When Cs2LiIrF6 (Fm-3m) is calculated with DFT (r2SCAN), the energy above hull (E$_{hull}$) is 56 meV/atom, the cohesive energy of the solid is 4.05 eV/atom, the ρ is 6.11 g/cm³ and the DFT+SOC formation energy is -2.528 eV/atom.

When CeTaV$_2$O$_6$ (No. 146) is calculated with r2SCAN+U, the energy above hull (E$_{hull}$) is 61 meV/atom and the ρ is 6.94 g/cm³.